optB88-vdW gives a slab cut parallel to the (001) plane of RbBH<sub>4</sub> (approximately 10 Å thick, indexed in the unit cell of the ordered structure) an ionization energy of 6.65 eV.